DFT results

When the band of the Al-N stretch of N bonded to Al and two C (mixed with the motion of the slab's own bonds; one mode per cell) at the reacting site after the step SiMe3(NMe2) → SiMe3* + NMe2* on bare AlN(10-10) (lateral cell size 0.9 nm²) is calculated with PBEsol (remark: not checked against measurements; the product may have lower forms; rough, from few k-points), the IR intensity per cell summed over both in-plane directions is 57 km/mol.

When clean Cu₂O(111) with adsorbed OH (associative (non-dissociative) adsorption at 0.81 nm⁻²) is calculated with r²SCAN+rVV10 (remark: not checked against measurements; the gap nearly closes, so it's sensitive to the cell and method; distant slab atoms move, so it may depend on the cell's size; the surface is metastable, as it has a lower form), the adsorption energy, negative when adsorption is favourable is -3.20 eV.

We ran PBEsol on the band of the symmetric C-H stretch of CH2 bonded to C and S (one mode per cell) at the reacting site after the step EtSH → SEt* + H* (EtSH dissociates at a bond to H) on bare Co(0001) (0.8 nm² cell) (remark: not checked against measurements; the product may have lower forms) and found that its integrated IR absorption intensity per cell, polarised along the surface normal is 0.4 km/mol.

When an O atom (in C2H4O2; bonded to H and C) of reacted acetic acid (inserted into a surface Si-Si bond) on dimerized Si(100) (2×1) fully covered by OH/H pairs, one per dimer, with the OH groups in line along one side of the row (coverage 0.85 × 10¹⁴ cm⁻²) is calculated with r²SCAN+rVV10 (remark: other products may be lower), the bond length d(O-H) is 0.97 Å, the bond length d(O-C) is 1.41 Å and the height z (z = 0 at the top heavy atom of the adsorbate-free surface) is 0.2 Å.

When V(In)–Ga(In) in bixbyite In₂O₃ (charge 0, spin 1/2, on the In site with 6 O at a mean 2.19 Å and the In site with 6 O at a mean 2.19 Å, about C1 symmetry, nucleus: Ga with 5 O at 1.88 to 2.12 Å, part of the defect, 3.3 Å from the atom with the most spin) is calculated with HSE06, the ⁶⁹Ga nuclear quadrupole coupling eQV_zz/h is -15.0 MHz, the EFG asymmetry (Vxx − Vyy)/Vzz is 0.26 and the site spin magnetisation (Voronoi-cell integration) is 0.000 electrons.

We ran optB88-vdW//rev-vdW-DF2 on the dissociation of adsorbed CHCHCHCHCHC into adsorbed CHCHCCHCHC and H on Ni(111) (remark: the same calculation in rev-vdW-DF2 missed its lab check) and found that its energy barrier for the surface reaction from the adsorbed initial state is 0.70 eV.

We ran r²SCAN+rVV10 on wurtzite Al₀.₇₅Sc₀.₂₅N doped with 12.5% La on the cation sites (fully relaxed, single Al₃₀Sc₁₂La₆N₄₈ SQS) (remark: this method missed its lab check) and found that its in-plane optical dielectric constant (perpendicular to c) is 5.47 and its out-of-plane optical dielectric constant (parallel to c) is 5.63.

We ran HISS on a regular Si-Si bond plus added oxygen in the near-interface region of SiO₂-covered Si(001) (model 3) (at a depth of 1.6 Å in the Si from interface 1) (remark: one site in one model; one charge is only metastable; the defect moves or rebonds away from this site; the same calculation in HSE06 missed its lab check) and found that its E(+2/0) − EV, with EV of Si is -0.24 eV.

When gaseous In(tBu)Cl2 is calculated with PBE0-D3(BJ), the d_In-C (central atom-ligand bond) is 2.181 Å, the d_In-Cl (central atom-ligand bond) is 2.334 Å, the intrinsic atomic orbital charge on the central In is 0.92 e and the central-atom In charge from Bader charge analysis is 1.40 e.

When SiH3SiH2SiH2 adsorbed on Si-terminated ZrSi2(021) (axes c < a < b) is calculated with rev-vdW-DF2, the shortest silicon-silicon bond from adsorbate to surface is 2.32 Å, the shortest interfacial Si–Zr bond, adsorbate Si to surface Zr is 3.02 Å, the shortest interfacial H–Zr bond, adsorbate H to surface Zr is 2.10 Å, the longest Si-H bond length in the adsorbate is 1.56 Å and the longest Si-Si bond length in the adsorbate is 2.36 Å.

We ran HSE06 on V(Al)–N(O) in α-Al₂O₃ (charge -3, spin 1/2, about C1 symmetry, nucleus: O with 3 Al at 1.76 to 1.85 Å, 2.7 Å from the atom with the most spin) and found that its p contribution to the site's PAW-sphere spin magnetisation is 0.012 electrons.

We ran ωB97M-V//ωB97X-D3(BJ) on F⁺ elimination from GaHF⁺ in vacuum to yield GaH (remark: not checked against measurements) and found that its ΔE of dissociation at 0 K is 13.47 eV.

We ran r²SCAN+rVV10 on a neutral Ge atom on Ga's site in H-covered GaN(0001)-2×2 with N adatoms (1.05 nm² cell) (remark: this method missed its lab check; the polar slab has an unscreened field) and found that its segregation energy from the fifth atomic layer to the top atomic layer (a covered site) (negative if favourable) is -0.55 eV, its segregation energy from the fifth atomic layer to the top atomic layer (a site that bears an adatom) (negative if favourable) is -0.53 eV and its segregation energy from the fifth to the third atomic layer (negative if favorable) is -0.27 eV.

When perovskite BaTiO₃:Sc,Ta (1 Sc_Ti + 1 Ta_Ti per 8 f.u.) (stress-free monoclinic Cm phase, most stable ordering found, pseudocubic frame with a ≤ b ≤ c) is calculated with LDA (remark: not checked against measurements; the cell is polar, so this may be a frozen ferroelectric's response; includes local shifts around the defects), the ionic polarization P_ion (nominal charges) is 15.7 μC/cm2.

We ran harmonic transition-state theory on optB88-vdW//rev-vdW-DF2 on the reaction MoF6* + Si* → MoF5* + SiF* on Si-terminated hexagonal MoSi2(10-11) (remark: the same calculation in rev-vdW-DF2 missed its lab check on barriers; the surface itself rearranges; a lower path, on which other bonds change too, may exist; only an estimate, as no saddle converged; further bonds break past the saddle) and found that its 200 °C forward rate constant per site at unit coverages, log10(k/s⁻¹) is 0.8, its 300 °C forward rate constant per site at unit coverages, log10(k/s⁻¹) is 2.9, its 400 °C forward rate constant per site at unit coverages, log10(k/s⁻¹) is 4.4 and its log10(k_rev/s⁻¹) at 300 °C, per site at unit coverages is -3.2.

When one CO molecule in hydrogenated a-SiCN containing 21 atom % H (Si₄₆N₃₂C₂₆H₂₈ supercell) is calculated with PBE0-D3(BJ) on r²SCAN+rVV10 geometries (remark: not checked against measurements; the glass is a bond-switching model; for the intact gas, which may also react with the glass; may be too low, as a cell with no path isn't counted; in some cells the gas reacts beyond the saddle, or counted from a lower form of the glass), the median migration energy Em of 3 model cells (deepest site to the peak of the lowest-barrier path across the glass) is 1.58 eV.